wurtzite aluminum nitride, +3% axial strain in the [11-20] direction by PET-OMAD-S (machine-learned potential) => strain energy E_s 8.507 meV per atom, tension-positive uniaxial stress 8.499 GPa
ordered Na1.5Li0.5Te (space group #224) by DFT-PBEsol => longitudinal wave velocity of the polycrystalline aggregate 3.391 km/s, transverse elastic wave velocity in the polycrystal 1.836 km/s, θ_D from elastic constants 196.8 K
scandium tantalate (ScTaO4) (space group #119) by MACE-MPA-0 (machine-learned potential) => elastic stiffness c44 40.72 GPa, Poisson's ratio from the Hill-averaged bulk and shear moduli 0.349, longitudinal wave velocity of the polycrystalline aggregate 6.346 km/s, transverse elastic wave velocity in the polycrystal 3.058 km/s, θ_D from elastic constants 429.7 K
Mo2PbBaO8 (space group #82) by PET-OMAD-S (machine-learned potential) => transverse elastic wave velocity in the polycrystal 1.891 km/s, θ_D from elastic constants 253.5 K